Calculated properties

## orthorhombic NbMo (space group Cmmm)
DFT (PBEsol) results
remark: without LO-TO splitting
top optical phonon: 253 cm⁻¹

## monoclinic Zr₂SbAs₃S₁₂ (space group Pm)
PET-MAD-S 1.6 (machine-learned potential) results
remark: without LO-TO splitting
top optical phonon: 461 cm⁻¹